formula & system & method & remark & result \\
\hline
Al_6 on clean TiC(100) & most favorable adsorption geometry found, cluster unreacted with the surface & DFT-PBEsol & the same calculation in r2SCAN+rVV10 missed its lab check; a much lower form may have been missed & per-atom dissociation energy of the supported cluster into isolated adatoms 1.00 eV; per-atom energy with the bulk metal as zero -0.10 eV; average energy per atom needed to remove all atoms of the cluster from the surface to vacuum as free atoms 3.91 eV; fragmentation energy, N → 4 + 2 atoms, both fragments adsorbed 1.95 eV; fragmentation energy, N → 3 + 3 atoms, both fragments adsorbed 2.97 eV \\
5-atom W cluster on clean TiSi$_{2}$(001) in the C54 structure & most favorable adsorption geometry found, cluster unreacted with the surface & r²SCAN+rVV10 & this method missed its lab check; rests on an intact structure that is metastable against reacting with the surface; the thin slab distorts; the surface is metastable, as it has a lower form & per-atom dissociation energy of the supported cluster into isolated adatoms 1.42 eV; detachment energy of one atom to an isolated adatom 1.59 eV; per-atom energy with the bulk metal as zero 1.85 eV; average energy per atom needed to remove all atoms of the cluster from the surface to vacuum as free atoms 6.50 eV; fragmentation energy, N → 3 + 2 atoms, both fragments adsorbed 2.56 eV \\
Zn_2 on unpassivated Si(100) p(2×2) (buckled-dimer reconstruction) & most favorable adsorption geometry found, cluster unreacted with the surface & r²SCAN+rVV10 & this method missed its lab check & per-atom dissociation energy of the supported cluster into isolated adatoms 0.20 eV; detachment energy of one atom to an isolated adatom 0.39 eV; per-atom energy with the bulk metal as zero -0.02 eV; average energy per atom needed to remove all atoms of the cluster from the surface to vacuum as free atoms 1.70 eV \\
Sb_3 cluster on the clean Ta-terminated θ-TaN(0001) surface & most favorable adsorption geometry found, cluster unreacted with the surface & RPBE & the same calculation in r2SCAN+rVV10 missed its lab check & per-atom dissociation energy of the supported cluster into isolated adatoms -0.15 eV; average energy per atom needed to remove all atoms of the cluster from the surface to vacuum as free atoms 4.24 eV \\
a 4-atom Ir cluster on fluorinated α-Al2O3(0001), with 15.3 bridging F per nm² & lowest form found, unreacted with the surface & r²SCAN+rVV10 & this method missed its lab check & per-atom dissociation energy of the supported cluster into isolated adatoms 3.25 eV; detachment energy of one atom to an isolated adatom 5.09 eV; per-atom energy with the bulk metal as zero 4.06 eV; average energy per atom needed to remove all atoms of the cluster from the surface to vacuum as free atoms 3.51 eV; fragmentation energy, N → 2 + 2 atoms, both fragments adsorbed 4.89 eV \\
W_5 on clean RuAl(110) & most favorable adsorption geometry found, cluster unreacted with the surface & RPBE & the same calculation in r2SCAN+rVV10 missed its lab check & per-atom dissociation energy of the supported cluster into isolated adatoms 0.53 eV; detachment energy of one atom to an isolated adatom 1.28 eV; per-atom energy with the bulk metal as zero 1.42 eV; average energy per atom needed to remove all atoms of the cluster from the surface to vacuum as free atoms 6.24 eV; fragmentation energy, N → 3 + 2 atoms, both fragments adsorbed 1.51 eV \\
Co_3 on the (101) face of α-cristobalite SiO$_{2}$, single silanol number 4.9 OH/nm² & most favorable adsorption geometry found, cluster unreacted with the surface & rev-vdW-DF2 & the same calculation in r2SCAN+rVV10 missed its lab check; may include a change of the surface itself; rests on an intact structure that is metastable against reacting with the surface & per-atom dissociation energy of the supported cluster into isolated adatoms 1.59 eV; detachment energy of one atom to an isolated adatom 2.25 eV; per-atom energy with the bulk metal as zero 2.94 eV; average energy per atom needed to remove all atoms of the cluster from the surface to vacuum as free atoms 2.23 eV \\
Ni_2 cluster on the bare CoSi$_{2}$(111) surface, Si-Co-Si trilayer termination & most favorable adsorption geometry found, cluster unreacted with the surface & RPBE & the same calculation in r2SCAN+rVV10 missed its lab check & per-atom dissociation energy of the supported cluster into isolated adatoms -0.75 eV; detachment energy of one atom to an isolated adatom -1.51 eV; per-atom energy with the bulk metal as zero -0.13 eV; average energy per atom needed to remove all atoms of the cluster from the surface to vacuum as free atoms 4.26 eV \\
Sb_5 on ML 1T-HfS$_{2}$ & most favorable adsorption geometry found, cluster unreacted with the surface & r²SCAN+rVV10 & this method missed its lab check & per-atom dissociation energy of the supported cluster into isolated adatoms 1.85 eV; detachment energy of one atom to an isolated adatom 1.58 eV; average energy per atom needed to remove all atoms of the cluster from the surface to vacuum as free atoms 2.32 eV; fragmentation energy, N → 3 + 2 atoms, both fragments adsorbed 2.32 eV \\
a 4-atom W cluster on hydroxylated monoclinic HfO2(-111), with 2.3 terminal OH and 2.3 bridging OH per nm² & lowest form found, unreacted with the surface & rev-vdW-DF2 & the same calculation in r2SCAN+rVV10 missed its lab check; rests on an intact structure that is metastable against reacting with the surface & per-atom dissociation energy of the supported cluster into isolated adatoms 2.74 eV; detachment energy of one atom to an isolated adatom 4.15 eV; per-atom energy with the bulk metal as zero 3.30 eV; average energy per atom needed to remove all atoms of the cluster from the surface to vacuum as free atoms 5.43 eV; fragmentation energy, N → 2 + 2 atoms, both fragments adsorbed 5.05 eV \\
a 3-atom Ti cluster on bare Ge(100), with buckled dimers (p(2×2)) & lowest form found, including any reaction with the surface & rev-vdW-DF2 & the same calculation in r2SCAN+rVV10 missed its lab check; an atom lies within the surface; includes the cost of raising sunken adatoms to the surface; it reacts with the surface, and a lower structure may well be missing & per-atom dissociation energy of the supported cluster into isolated adatoms -0.26 eV \\
a 2-atom Mg cluster on TiN(111), with a full layer of F in the places of the next N & lowest form found, unreacted with the surface & DFT-PBEsol & the same calculation in r2SCAN+rVV10 missed its lab check; an idealized termination & per-atom dissociation energy of the supported cluster into isolated adatoms 0.28 eV; detachment energy of one atom to an isolated adatom 0.56 eV; per-atom energy with the bulk metal as zero 1.39 eV; average energy per atom needed to remove all atoms of the cluster from the surface to vacuum as free atoms 0.32 eV \\
Rh_4/m-WO$_{3}$(001) (clean surface) & most favorable adsorption geometry found, cluster unreacted with the surface & rev-vdW-DF2 & the same calculation in r2SCAN+rVV10 missed its lab check & per-atom dissociation energy of the supported cluster into isolated adatoms 0.61 eV; per-atom energy with the bulk metal as zero 2.12 eV; average energy per atom needed to remove all atoms of the cluster from the surface to vacuum as free atoms 3.99 eV; fragmentation energy, N → 2 + 2 atoms, both fragments adsorbed 2.11 eV \\
Re ad-cluster of 2 atoms on Ir(111) & most favorable adsorption geometry found, cluster unreacted with the surface & DFT-PBEsol & the same calculation in r2SCAN+rVV10 missed its lab check & per-atom dissociation energy of the supported cluster into isolated adatoms 0.36 eV; detachment energy of one atom to an isolated adatom 0.73 eV; per-atom energy with the bulk metal as zero 2.11 eV; average energy per atom needed to remove all atoms of the cluster from the surface to vacuum as free atoms 6.67 eV \\
In_6 cluster on monolayer MoTe$_{2}$ & most favorable adsorption geometry found, cluster unreacted with the surface & r²SCAN+rVV10 & this method missed its lab check & per-atom dissociation energy of the supported cluster into isolated adatoms 0.56 eV; detachment energy of one atom to an isolated adatom 0.89 eV; average energy per atom needed to remove all atoms of the cluster from the surface to vacuum as free atoms 1.87 eV; fragmentation energy, N → 4 + 2 atoms, both fragments adsorbed 1.25 eV; fragmentation energy, N → 3 + 3 atoms, both fragments adsorbed 1.85 eV \\
a 2-atom Zn cluster on Ag(111) & lowest form found, unreacted with the surface & r²SCAN+rVV10 & this method missed its lab check & per-atom dissociation energy of the supported cluster into isolated adatoms 0.07 eV; detachment energy of one atom to an isolated adatom 0.14 eV; per-atom energy with the bulk metal as zero 0.54 eV; average energy per atom needed to remove all atoms of the cluster from the surface to vacuum as free atoms 1.15 eV \\